Relaxed structures from a DFT study of interstitial H near the interface of HfO2 on In-terminated InAs(001)

They can include metastable forms and reference structures, such as a clean host or a free molecule. Learned potentials proposed many of the starting structures, and made any amorphous part.

A periodic cell (As40H3Hf42In48O95, charge -1), relaxed in r2SCAN:
228
Lattice="12.2171 0 0 0 12.2171 0 -0.5656 0.4822 28.2393" pbc="T T T"
O 0.873 0.736 0.051
In 5.893 3.263 0.214
In 12.047 2.767 0.254
In 8.638 6.897 0.404
In 9.307 11.92 0.45
In 2.87 0.133 0.721
In 2.776 6.533 0.768
As 10.689 7.973 1.605
As 1.232 4.637 1.719
As 7.393 4.912 1.696
As 7.378 10.798 1.784
As 10.394 1.628 1.858
As 4.582 1.682 1.932
As 4.557 8.039 1.859
As 1.333 10.701 2.027
In 11.944 6.248 3.208
In 9.062 9.31 3.248
In 2.931 3.264 3.26
In 8.903 3.337 3.257
In 6.012 0.126 3.437
In 12.044 0.153 3.369
In 5.944 6.363 3.367
In 2.941 9.303 3.503
As 1.4 1.729 4.813
As 4.399 4.806 4.838
As 10.489 4.762 4.832
As 1.321 7.698 4.819
As 7.521 1.743 4.852
As 7.534 7.85 4.858
As 10.488 10.863 4.866
As 4.467 10.868 4.975
In -0.124 3.252 6.343
In 5.975 3.276 6.329
In 12.07 9.311 6.322
In 2.896 0.22 6.398
In 9.016 0.203 6.404
In 2.86 6.276 6.406
In 9.011 6.308 6.397
In 6.026 9.35 6.451
As 4.479 1.746 7.86
As 10.585 1.713 7.884
As 7.472 4.787 7.899
As 4.439 7.8 7.889
As 10.55 7.839 7.904
As 1.396 10.823 7.861
As 1.342 4.784 7.951
As 7.542 10.892 7.978
In 5.955 0.214 9.434
In 3.011 3.306 9.378
In 9.079 3.286 9.374
In 2.942 9.333 9.432
In -0.154 12.322 9.383
In 5.951 6.311 9.453
In -0.17 6.358 9.488
In 9.079 9.342 9.511
As 1.489 1.664 10.726
As 7.49 1.822 10.86
As 10.489 4.847 10.983
As 4.394 4.866 11.019
As 7.497 7.803 10.983
As 1.389 7.878 11.022
As 4.503 10.818 10.951
As 10.651 10.823 11.05
In 0.074 3.32 12.146
In 2.901 12.369 12.343
In 8.919 12.403 12.318
In 6.111 3.448 12.448
In 2.879 6.401 12.625
In 6.024 9.316 12.579
In 8.912 6.302 12.652
In 0.013 9.377 12.742
As 10.807 1.646 13.471
As 4.551 1.697 13.625
As 1.361 4.668 13.995
As 7.738 10.78 13.953
As 10.633 7.691 14.154
As 4.36 7.957 14.199
As 1.628 11.003 14.206
As 7.517 4.719 14.294
H 10.293 2.746 14.375
In 5.912 12.268 15.104
In 3.143 3.151 15.213
In -0.186 0.358 15.331
In 8.169 2.121 15.356
In 11.59 5.571 15.481
In 5.642 6.072 15.523
In 9.435 9.412 15.735
O 10.238 4.095 15.986
In 3.225 9.648 15.96
O 11.086 10.809 16.032
O 3.956 4.864 16.108
O 5.117 10.743 16.257
O 6.358 1.484 16.605
O 2.59 1.731 16.565
O -0.233 1.891 16.809
H 8.178 9.338 16.917
O 9.302 1.678 17.218
O 1.535 9.238 17.326
O 10.833 8.375 17.564
Hf 10.599 3.196 17.691
O 11.78 5.464 17.68
O 5.578 6.305 17.708
O 8.396 6.552 17.654
Hf -0.295 10.121 17.746
O 4.091 9.017 17.856
Hf 1.387 1.729 18.038
Hf 3.85 5.235 18.117
Hf 5.636 10.343 18.212
O 0.755 11.925 18.28
Hf 5.722 1.752 18.419
O 4.575 3.297 18.381
Hf 10.209 6.724 18.482
O 2.195 3.88 18.591
O 10.067 10.898 18.624
O 7.467 11.384 18.586
O 4.788 12.21 18.583
O 2.271 6.505 18.707
Hf 9.016 0.493 18.844
Hf 7.053 6.799 19.015
O 6.88 8.868 19.012
O 9.687 4.555 19.077
Hf 2.534 8.635 19.1
O -0.004 3.095 19.152
O 7.48 2.001 19.346
Hf 0.69 5.152 19.422
O 2.49 1.205 19.689
O 9.962 2.091 19.696
O 0.407 9.615 19.68
Hf 8.605 9.946 19.736
O 2.855 10.518 19.845
O 9 7.774 19.875
O 11.703 6.864 19.989
O 4.29 5.048 20.111
O 7.197 5.063 20.095
O 4.321 7.866 20.209
Hf 3.328 3.188 20.316
Hf 8.44 3.491 20.317
O 5.307 10.407 20.296
Hf 1.19 11.527 20.368
O 4.904 1.847 20.517
Hf 4.183 12.049 20.54
O 11.675 12.509 20.573
O 8.945 11.821 20.795
O 2.057 4.949 21.004
Hf 11.489 2.381 21.078
O 1.804 7.854 21.118
Hf -0.091 8.424 21.274
O 10.193 9.535 21.258
O -0.345 4.516 21.39
Hf 3.417 6.493 21.429
O 6.863 7.286 21.48
Hf 5.584 8.867 21.531
O 1.257 2.54 21.746
O 7.644 9.739 21.716
O 2.583 12.165 21.868
O 5.791 12.334 21.918
O 9.682 3.236 22.006
O 6.916 3.274 22.044
Hf 8.853 7.948 22.02
O 8.85 5.844 22.053
Hf 10.554 11.511 22.092
O 0.37 10.455 22.177
Hf 6.873 5.288 22.335
O 3.688 2.978 22.355
O 4.979 5.645 22.531
Hf 5.456 1.959 22.618
O 11.191 1.185 22.709
O 10.83 7.444 22.662
Hf 10.531 5.098 22.817
O 4.174 8.069 22.804
Hf 1.379 4.477 22.894
Hf 7.153 11.401 23.13
Hf 2.273 1.47 23.226
O 2.704 5.872 23.34
O 5.577 10.101 23.255
O 9.027 12.27 23.438
O 0.058 5.656 23.835
Hf 9.825 1.954 23.977
O 8.585 8.058 23.987
O 4.038 1.051 24.09
O 6.67 1.058 24.09
O 11.085 3.523 24.133
O 10.827 10.63 24.059
O 1.807 3.157 24.331
O 0.997 0.425 24.366
O 6.838 5.344 24.356
Hf 4.509 6.145 24.443
Hf 0.712 10.592 24.362
Hf 4.248 9.257 24.571
O 9.81 5.742 24.688
O 0.37 8.589 24.704
O 2.731 10.584 24.73
Hf 10.574 7.831 24.813
O 8.376 3.032 24.887
O 7.748 10.541 24.955
O 5.744 7.814 25.078
O 3.178 7.65 25.278
O 4.118 4.52 25.413
O 10.623 0.963 25.535
Hf 11.569 4.815 25.722
Hf 7.461 8.598 25.718
Hf 9.595 11.214 25.656
Hf 6.99 1.826 25.938
Hf 8.238 4.881 25.887
O 9.695 9.143 26.05
Hf 3.899 12.25 25.994
Hf 1.336 7.376 26.11
O 5.047 10.443 26.06
O 1.361 5.344 26.187
Hf 0.32 0.999 26.303
Hf 2.521 3.667 26.294
O 11.513 6.826 26.263
O 0.216 11.11 26.327
O 2.414 1.444 26.51
O 8.203 0.496 26.648
O 0.253 3.13 26.581
O 8.088 6.769 26.61
O 5.261 1.27 26.678
O 6.892 3.645 26.965
O 10.017 4.349 26.971
H 2.896 6.711 27.413
O 6.938 8.92 27.665
O 10.085 11.196 27.672
O 1.018 8.457 27.753
O 3.503 11.495 27.858
O 3.367 4.068 27.986
In -0.401 10.029 28.176
In 5.188 10.121 28.218

A periodic cell (As40H3Hf42In48O95, charge +1), relaxed in r2SCAN:
228
Lattice="12.2171 0 0 0 12.2171 0 -0.5656 0.4822 28.2393" pbc="T T T"
O 0.887 0.728 0.049
In 5.892 3.262 0.226
In 12.058 2.757 0.267
In 8.637 6.885 0.406
In 9.295 11.909 0.474
In 2.868 0.108 0.745
In 2.778 6.52 0.759
As 10.686 7.957 1.611
As 1.235 4.629 1.718
As 7.394 4.898 1.7
As 7.367 10.78 1.793
As 10.391 1.617 1.862
As 4.581 1.67 1.934
As 4.553 8.024 1.858
As 1.325 10.681 2.039
In 11.941 6.231 3.208
In 9.056 9.292 3.249
In 2.926 3.249 3.257
In 8.886 3.31 3.263
In 6.008 0.114 3.441
In 12.034 0.137 3.372
In 5.936 6.342 3.362
In 2.935 9.278 3.506
As 1.394 1.712 4.808
As 10.482 4.734 4.818
As 4.389 4.789 4.841
As 1.315 7.679 4.832
As 7.5 1.728 4.881
As 7.529 7.825 4.851
As 10.482 10.843 4.871
As 4.462 10.85 4.969
In 12.076 3.229 6.325
In 5.931 3.253 6.35
In 12.065 9.298 6.327
In 2.888 0.197 6.379
In 9.013 0.18 6.404
In 2.859 6.256 6.41
In 9.004 6.272 6.37
In 6.014 9.319 6.429
As 4.416 1.728 7.894
As 10.587 1.692 7.887
As 1.324 4.756 7.941
As 7.45 4.78 7.893
As 4.434 7.788 7.899
As 10.553 7.782 7.886
As 1.401 10.814 7.864
As 7.529 10.851 7.963
In 9.051 3.266 9.33
In 5.922 0.163 9.391
In 2.906 3.257 9.415
In 2.938 9.325 9.433
In -0.127 12.326 9.38
In -0.148 6.338 9.482
In 5.943 6.297 9.453
In 9.064 9.275 9.454
As 7.509 1.733 10.801
As 1.395 1.669 10.877
As 10.474 4.816 10.947
As 4.36 4.835 10.982
As 7.47 7.813 11.009
As 1.402 7.86 11.032
As 10.702 10.712 10.955
As 4.484 10.817 10.974
In 8.98 12.253 12.146
In -0.121 3.27 12.299
In 5.996 3.276 12.293
In 2.91 12.364 12.397
In 8.994 6.33 12.559
In 2.895 6.378 12.61
In 6.03 9.364 12.608
In 0.034 9.372 12.738
As 10.538 1.578 13.575
As 4.562 1.668 13.738
As 7.786 10.836 13.946
As 1.336 4.679 13.985
As 7.335 4.771 14.037
As 10.621 7.718 14.149
As 4.388 7.947 14.192
As 1.594 11.023 14.233
In 8.985 3.023 14.985
In 3.098 3.179 15.216
In 6.072 12.345 15.183
In -0.25 0.377 15.365
In 11.713 5.731 15.529
In 5.618 6.085 15.57
In 9.418 9.451 15.713
In 3.261 9.688 15.95
O 10.294 4.246 16.012
O 11.091 10.783 16.031
O 3.937 4.886 16.095
O 5.177 10.787 16.235
O 2.318 1.758 16.454
O 6.612 1.552 16.631
H 8.036 1.853 16.938
H 8.189 9.3 16.915
O 11.744 1.798 16.979
O 9.061 1.95 17.048
O 1.567 9.212 17.311
O 10.874 8.335 17.54
O 11.754 5.395 17.714
O 5.583 6.298 17.707
O 8.385 6.541 17.673
Hf -0.258 10.081 17.725
Hf 10.64 3.36 17.816
O 4.122 9.05 17.833
Hf 1.3 1.699 18.054
Hf 3.834 5.225 18.116
Hf 5.668 10.362 18.191
O 4.569 3.274 18.305
O 0.774 11.893 18.265
Hf 5.765 1.771 18.406
Hf 10.194 6.749 18.511
O 7.521 11.402 18.539
O 4.823 12.242 18.541
O 2.201 3.905 18.586
O 10.096 10.881 18.585
O 2.273 6.521 18.707
Hf 9.1 0.459 18.854
Hf 7.039 6.802 19.034
O 6.897 8.881 19.001
O 9.679 4.622 19.144
Hf 2.567 8.65 19.094
O 0.025 3.146 19.174
O 7.518 1.975 19.352
Hf 0.731 5.199 19.473
O 2.501 1.229 19.645
O 9.996 2.151 19.572
O 0.429 9.608 19.672
Hf 8.61 9.943 19.725
O 2.87 10.542 19.816
O 9.005 7.794 19.87
O 11.716 6.885 19.984
O 4.308 5.035 20.086
O 7.189 5.057 20.095
O 4.342 7.872 20.186
Hf 3.329 3.175 20.298
Hf 8.413 3.486 20.338
O 5.323 10.433 20.267
Hf 1.193 11.512 20.373
O 4.937 1.87 20.483
Hf 4.195 12.073 20.51
O 11.69 12.549 20.526
O 9 11.878 20.698
O 2.09 4.945 21.012
Hf 11.508 2.386 21.083
O 1.819 7.854 21.112
O 10.201 9.557 21.239
Hf -0.073 8.436 21.285
O -0.326 4.54 21.39
Hf 3.446 6.5 21.428
O 6.872 7.304 21.471
Hf 5.599 8.893 21.518
O 1.256 2.546 21.736
O 7.663 9.783 21.689
O 2.594 12.181 21.835
O 5.776 12.343 21.923
O 9.701 3.219 21.968
O 6.939 3.279 22.043
O 8.856 5.857 22.043
Hf 8.86 7.969 22.029
Hf 10.567 11.52 22.093
O 0.369 10.475 22.161
O 3.691 2.96 22.332
Hf 6.887 5.299 22.353
O 4.989 5.639 22.523
Hf 5.46 1.963 22.621
O 11.214 1.182 22.701
O 10.833 7.457 22.652
Hf 10.537 5.107 22.811
O 4.189 8.074 22.779
Hf 1.39 4.487 22.903
Hf 2.276 1.466 23.226
Hf 7.129 11.422 23.193
O 2.717 5.88 23.333
O 5.585 10.091 23.25
O 9.009 12.296 23.334
O 0.059 5.662 23.833
Hf 9.824 1.947 23.97
O 8.583 8.071 23.982
O 10.817 10.659 24.043
O 4.041 1.051 24.08
O 6.666 1.06 24.106
O 11.079 3.523 24.111
O 1.81 3.155 24.321
O 1.002 0.421 24.363
O 6.834 5.344 24.36
Hf 4.519 6.138 24.447
Hf 0.702 10.593 24.383
Hf 4.245 9.252 24.566
O 9.809 5.741 24.678
O 0.36 8.585 24.694
O 2.723 10.576 24.726
Hf 10.575 7.821 24.82
O 8.379 3.025 24.881
O 7.769 10.558 24.975
O 5.747 7.814 25.073
O 3.181 7.643 25.264
O 4.122 4.51 25.403
O 10.62 0.954 25.518
Hf 11.566 4.808 25.719
Hf 7.457 8.599 25.728
Hf 9.622 11.21 25.704
Hf 8.247 4.875 25.899
Hf 7.002 1.827 25.962
O 5.048 10.438 26.05
Hf 3.901 12.249 25.998
Hf 1.338 7.367 26.102
O 9.709 9.138 26.053
O 1.361 5.333 26.175
Hf 0.327 1.007 26.304
Hf 2.528 3.661 26.294
O 11.516 6.815 26.263
O 0.173 11.105 26.32
O 2.414 1.445 26.49
O 0.242 3.121 26.575
O 8.094 6.771 26.601
O 8.22 0.493 26.661
O 5.268 1.263 26.678
O 6.902 3.643 26.972
O 10.013 4.348 26.963
H 2.892 6.704 27.399
O 1.021 8.45 27.741
O 6.934 8.912 27.667
O 10.083 11.181 27.704
O 3.496 11.489 27.851
O 3.37 4.068 27.982
In -0.402 10.004 28.195
In 5.18 10.111 28.218

A periodic cell (As40H3Hf42In48O95, net moment 1 μB), relaxed in r2SCAN:
228
Lattice="12.2171 0 0 0 12.2171 0 -0.5656 0.4822 28.2393" pbc="T T T"
O 0.889 0.719 0.034
In 5.89 3.261 0.238
In 12.06 2.747 0.272
In 8.615 6.889 0.411
In 9.278 11.901 0.48
In 2.854 0.087 0.76
In 2.762 6.513 0.765
As 10.667 7.951 1.61
As 1.215 4.623 1.719
As 7.375 4.901 1.704
As 7.346 10.774 1.793
As 10.373 1.614 1.855
As 4.561 1.662 1.932
As 4.534 8.023 1.855
As 1.297 10.668 2.041
In 11.906 6.216 3.212
In 2.896 3.23 3.263
In 8.854 3.293 3.27
In 9.026 9.275 3.253
In 5.973 0.099 3.447
In 11.996 0.121 3.378
In 5.901 6.331 3.368
In 2.901 9.257 3.512
As 1.357 1.695 4.804
As 10.445 4.721 4.818
As 4.35 4.776 4.84
As 1.276 7.659 4.832
As 7.456 1.716 4.883
As 7.493 7.812 4.851
As 10.441 10.828 4.872
As 4.421 10.834 4.967
In 12.034 3.207 6.329
In 12.013 9.268 6.333
In 2.84 0.173 6.385
In 8.957 0.154 6.411
In 5.872 3.228 6.364
In 2.807 6.225 6.421
In 8.956 6.25 6.379
In 5.969 9.3 6.433
As 4.341 1.714 7.905
As 10.534 1.67 7.876
As 7.397 4.754 7.892
As 4.382 7.765 7.892
As 10.496 7.762 7.894
As 1.349 10.784 7.86
As 1.273 4.727 7.95
As 7.467 10.832 7.971
In 8.991 3.232 9.335
In 2.873 9.282 9.436
In 12.026 12.291 9.372
In 5.851 12.365 9.395
In 2.821 3.219 9.463
In 5.874 6.263 9.455
In 11.999 6.298 9.491
In 8.998 9.25 9.471
As 7.447 1.702 10.799
As 1.269 1.639 10.912
As 4.302 4.802 10.997
As 10.411 4.772 10.958
As 1.333 7.819 11.036
As 7.418 7.754 11.012
As 10.644 10.689 10.959
As 4.396 10.802 10.968
In 8.97 12.267 12.155
In 5.994 3.296 12.31
In 11.919 3.17 12.385
In 2.8 12.328 12.407
In 8.908 6.242 12.595
In 2.784 6.306 12.626
In 5.943 9.313 12.556
In -0.011 9.357 12.743
As 4.489 1.668 13.668
As 10.221 1.664 13.752
As 7.69 10.811 13.884
As 1.226 4.584 14.017
As 7.326 4.675 14.142
As 10.589 7.632 14.139
As 4.315 7.918 14.153
As 1.505 11.026 14.297
In 6.011 12.378 15.122
In 3.079 3.17 15.221
In 11.809 0.409 15.334
In 8.516 2.723 15.491
In 11.511 5.534 15.519
In 5.585 6.076 15.506
In 9.335 9.427 15.538
In 3.328 9.694 15.893
O 10.058 4.137 16.145
O 3.891 4.906 16.09
O 10.965 10.806 16.132
O 5.205 10.821 16.24
O 6.665 1.677 16.503
O 2.729 1.732 16.626
O -0.173 1.996 16.809
H 8.373 9.376 16.985
O 9.394 1.72 17.219
O 1.658 9.157 17.265
H 10.022 10.961 17.509
O 8.43 6.566 17.648
O 10.97 8.365 17.626
O 11.773 5.377 17.707
O 5.6 6.326 17.673
Hf -0.071 10.019 17.66
Hf 10.691 3.238 17.838
O 4.169 9.036 17.814
Hf 1.442 1.695 18.017
Hf 3.851 5.281 18.095
Hf 5.656 10.384 18.193
O 0.832 11.905 18.234
Hf 5.771 1.832 18.292
O 4.639 3.362 18.314
Hf 10.237 6.745 18.503
O 10.095 11.007 18.497
O 7.502 11.41 18.536
O 4.865 12.293 18.521
O 2.242 3.917 18.585
O 2.287 6.54 18.719
Hf 8.92 0.639 18.863
Hf 7.07 6.825 18.986
O 6.895 8.905 19.011
Hf 2.638 8.652 19.102
O 0.082 3.093 19.212
O 9.735 4.631 19.171
O 7.484 2.099 19.319
Hf 0.74 5.169 19.452
O 0.464 9.628 19.631
O 2.55 1.249 19.687
O 9.987 2.171 19.691
Hf 8.584 9.974 19.734
O 2.912 10.572 19.769
O 9.004 7.807 19.856
O 11.745 6.873 19.992
O 4.324 5.088 20.087
O 7.202 5.12 20.09
O 4.36 7.897 20.189
Hf 3.392 3.223 20.288
O 5.341 10.47 20.274
Hf 8.459 3.58 20.361
Hf 1.235 11.53 20.361
O 4.988 1.911 20.455
Hf 4.232 12.13 20.497
O 11.748 12.557 20.544
O 9.058 11.851 20.666
O 2.105 4.956 21.015
Hf 11.544 2.397 21.108
O 1.846 7.892 21.106
O 10.232 9.562 21.18
Hf -0.058 8.444 21.253
O -0.304 4.54 21.401
Hf 3.45 6.519 21.433
O 6.889 7.338 21.52
Hf 5.614 8.92 21.521
O 7.687 9.802 21.669
O 1.278 2.554 21.778
O 2.638 12.175 21.84
O 5.819 12.38 21.913
O 9.713 3.253 22.019
O 8.882 5.861 22.019
Hf 8.889 7.979 22.009
O 6.956 3.33 22.052
O 0.394 10.472 22.142
Hf 10.591 11.534 22.064
O 3.726 2.973 22.324
Hf 6.898 5.347 22.373
O 4.995 5.66 22.532
Hf 5.496 1.998 22.61
O 10.859 7.478 22.642
O 11.222 1.185 22.708
Hf 10.556 5.113 22.819
O 4.197 8.103 22.776
Hf 1.407 4.492 22.906
Hf 2.31 1.47 23.228
O 5.607 10.115 23.247
Hf 7.145 11.454 23.21
O 2.726 5.901 23.337
O 9.018 12.318 23.298
O 0.075 5.669 23.838
Hf 9.826 1.967 23.956
O 8.605 8.087 23.967
O 10.822 10.66 24.018
O 4.078 1.065 24.081
O 6.69 1.084 24.111
O 11.103 3.528 24.128
O 1.851 3.166 24.324
O 1.018 0.429 24.352
O 6.844 5.371 24.372
Hf 0.706 10.601 24.363
Hf 4.526 6.159 24.456
Hf 4.256 9.275 24.561
O 9.82 5.753 24.676
O 0.378 8.597 24.691
O 2.727 10.587 24.725
Hf 10.593 7.837 24.808
O 8.39 3.043 24.889
O 7.796 10.575 24.977
O 5.763 7.838 25.064
O 3.198 7.666 25.271
O 4.132 4.535 25.416
O 10.626 0.967 25.507
Hf 11.577 4.819 25.726
Hf 7.479 8.611 25.721
Hf 9.654 11.223 25.708
Hf 8.26 4.888 25.91
Hf 7.017 1.844 25.972
O 9.731 9.146 26.047
O 5.059 10.463 26.043
Hf 3.914 12.271 26.001
Hf 1.35 7.378 26.102
O 1.369 5.343 26.177
Hf 0.336 1.018 26.289
Hf 2.536 3.672 26.298
O 11.527 6.829 26.256
O 0.139 11.113 26.295
O 2.421 1.458 26.475
O 0.252 3.129 26.578
O 8.105 6.787 26.6
O 8.234 0.506 26.661
O 5.281 1.281 26.689
O 6.913 3.658 26.98
O 10.02 4.363 26.968
H 2.885 6.713 27.404
O 1.021 8.459 27.737
O 6.932 8.921 27.654
O 10.075 11.181 27.71
O 3.488 11.494 27.842
O 3.372 4.078 27.988
In -0.416 9.999 28.192
In 5.172 10.111 28.214

A periodic cell (As40H3Hf42In48O95, charge -1), relaxed in r2SCAN:
228
Lattice="12.2171 0 0 0 12.2171 0 -0.5656 0.4822 28.2393" pbc="T T T"
O 1.013 0.71 0.069
In 5.882 3.236 0.221
In 0.066 2.684 0.397
In 8.631 6.884 0.387
In 9.322 11.923 0.442
In 2.822 6.524 0.73
In 2.906 0.02 0.86
As 10.695 7.943 1.577
As 7.39 4.891 1.666
As 10.43 1.619 1.825
As 1.311 4.647 1.757
As 4.579 8.028 1.841
As 7.397 10.796 1.767
As 4.608 1.648 1.952
As 1.296 10.616 2.062
In 8.907 3.312 3.224
In 11.949 6.234 3.206
In 9.072 9.287 3.226
In 2.974 3.234 3.298
In 5.957 6.336 3.349
In 12.025 0.118 3.38
In 6.051 0.103 3.456
In 2.951 9.243 3.515
As 1.404 1.691 4.789
As 10.494 4.722 4.789
As 4.425 4.794 4.844
As 1.331 7.652 4.829
As 7.547 7.82 4.825
As 7.541 1.733 4.856
As 4.476 10.834 4.945
As 10.483 10.822 4.865
In -0.123 3.22 6.312
In 5.964 3.24 6.344
In 12.076 9.278 6.322
In 2.903 0.18 6.368
In 9.022 0.172 6.404
In 2.87 6.234 6.425
In 9.02 6.263 6.354
In 6.026 9.307 6.419
As 1.415 10.795 7.843
As 4.429 1.722 7.857
As 10.604 1.685 7.867
As 1.333 4.733 7.933
As 7.473 4.77 7.878
As 4.444 7.78 7.889
As 10.559 7.769 7.866
As 7.528 10.848 7.939
In 9.074 3.26 9.33
In 5.923 0.163 9.371
In 2.928 3.237 9.41
In 5.948 6.274 9.445
In 2.938 9.307 9.437
In 9.059 9.264 9.434
In -0.114 12.308 9.366
In -0.143 6.324 9.471
As 7.512 1.728 10.778
As 1.403 1.652 10.857
As 10.482 4.814 10.948
As 10.708 10.692 10.921
As 4.377 4.811 10.98
As 1.4 7.838 11.026
As 7.483 7.782 10.983
As 4.481 10.826 10.955
In 9.012 12.262 12.105
In -0.128 3.239 12.287
In 6.07 3.315 12.31
In 2.906 12.362 12.404
In 8.966 6.29 12.59
In 2.892 6.351 12.613
In 6.007 9.316 12.552
In 0.039 9.372 12.731
As 10.499 1.594 13.58
As 4.58 1.697 13.716
As 7.806 10.781 13.857
As 1.335 4.625 13.981
As 7.337 4.762 14.135
As 10.63 7.699 14.148
As 4.357 7.971 14.181
As 1.599 11.023 14.25
In 6.047 12.25 15.045
In 8.912 2.919 15.101
In -0.257 0.386 15.306
In 3.147 3.202 15.251
In 11.69 5.669 15.51
In 5.578 6.129 15.579
In 9.415 9.461 15.667
In 3.263 9.696 15.946
O 11.077 10.808 16.039
O 10.249 4.214 16.056
O 3.821 5.004 16.096
O 5.227 10.776 16.238
O 6.664 1.372 16.641
O 2.57 1.738 16.554
H 7.644 1.465 16.755
O -0.289 1.909 16.865
H 8.226 9.375 16.922
O 9.219 1.82 17.162
O 1.549 9.209 17.342
O 10.869 8.364 17.576
O 11.783 5.427 17.708
O 8.395 6.559 17.67
Hf -0.271 10.108 17.724
Hf 10.643 3.267 17.799
O 5.561 6.339 17.752
O 4.112 9.09 17.858
Hf 1.379 1.718 18.022
O 4.792 3.362 18.016
Hf 3.879 5.187 18.137
Hf 5.677 10.385 18.188
O 0.77 11.918 18.272
Hf 5.742 1.804 18.467
Hf 10.206 6.748 18.497
O 4.801 12.255 18.549
O 2.253 3.831 18.62
O 10.097 10.93 18.608
O 7.509 11.432 18.585
Hf 9.076 0.512 18.822
O 2.285 6.495 18.761
Hf 7.051 6.832 19.027
O 6.908 8.908 19.005
O 9.703 4.611 19.133
Hf 2.555 8.654 19.089
O 0.035 3.137 19.188
O 7.506 2.024 19.361
Hf 0.721 5.21 19.435
O 10 2.144 19.649
O 2.466 1.19 19.688
O 0.406 9.633 19.682
Hf 8.63 9.98 19.728
O 9.021 7.807 19.873
O 2.859 10.528 19.861
O 11.729 6.872 19.994
O 4.265 4.906 20.125
O 7.189 5.084 20.088
O 4.357 7.84 20.181
Hf 8.436 3.527 20.337
O 5.308 10.436 20.272
O 4.859 1.933 20.436
Hf 1.189 11.542 20.365
Hf 3.156 3.149 20.453
Hf 4.177 12.072 20.509
O 11.69 12.556 20.566
O 8.986 11.879 20.75
O 2.037 4.973 21.041
Hf 11.505 2.413 21.091
O 1.822 7.88 21.12
Hf -0.072 8.454 21.281
O 10.2 9.574 21.258
O -0.334 4.528 21.434
Hf 3.428 6.492 21.404
O 6.871 7.317 21.466
Hf 5.587 8.896 21.509
O 1.322 2.57 21.719
O 7.652 9.783 21.698
O 2.597 12.204 21.864
O 5.807 12.393 21.852
O 9.691 3.245 21.997
O 6.926 3.3 22.031
O 8.845 5.859 22.035
Hf 8.858 7.977 22.015
Hf 10.567 11.544 22.092
O 0.377 10.478 22.171
Hf 6.866 5.318 22.332
O 3.71 2.977 22.425
O 4.968 5.661 22.502
Hf 5.477 1.98 22.611
O 10.825 7.461 22.644
O 11.22 1.221 22.715
Hf 10.517 5.124 22.83
O 4.183 8.088 22.772
Hf 1.352 4.534 22.946
Hf 7.147 11.427 23.123
O 5.559 10.145 23.221
Hf 2.291 1.47 23.273
O 2.702 5.907 23.334
O 9.026 12.309 23.391
O 0.032 5.704 23.874
Hf 9.839 1.968 23.995
O 8.576 8.079 23.97
O 10.827 10.667 24.048
O 4.06 1.023 24.075
O 6.665 1.072 24.071
O 11.078 3.551 24.145
O 1.771 3.172 24.326
O 6.78 5.368 24.338
O 0.973 0.423 24.355
Hf 4.522 6.161 24.431
Hf 0.708 10.592 24.372
Hf 4.244 9.275 24.55
O 9.781 5.767 24.673
O 0.354 8.588 24.688
O 2.726 10.597 24.721
Hf 10.564 7.827 24.811
O 8.36 3.044 24.856
O 7.752 10.568 24.926
O 5.741 7.84 25.051
O 3.174 7.667 25.254
O 4.09 4.548 25.405
O 10.64 0.966 25.534
Hf 7.453 8.622 25.709
Hf 9.603 11.227 25.66
Hf 11.506 4.817 25.773
Hf 6.994 1.831 25.931
Hf 8.215 4.889 25.896
O 9.688 9.156 26.03
O 5.051 10.442 26.045
Hf 3.901 12.255 26.002
Hf 1.331 7.358 26.084
O 1.324 5.329 26.205
Hf 0.352 0.993 26.31
Hf 2.513 3.673 26.29
O 11.491 6.838 26.275
O 0.224 11.106 26.328
O 2.42 1.469 26.395
O 8.217 0.503 26.628
O 0.207 3.115 26.613
O 8.061 6.79 26.578
O 5.272 1.265 26.674
O 6.867 3.641 26.943
O 9.925 4.401 26.939
H 2.913 6.689 27.367
O 1.04 8.44 27.721
O 6.949 8.934 27.652
O 10.104 11.2 27.66
O 3.497 11.496 27.85
O 3.355 4.037 27.986
In -0.401 9.993 28.171
In 5.198 10.119 28.214
